CsRbO (F$\bar{4}$3m) / DD-PBE0 / calculated smallest valence-to-conduction band gap at the same k-point 4.141 eV / median optical excitation energy 8.981 eV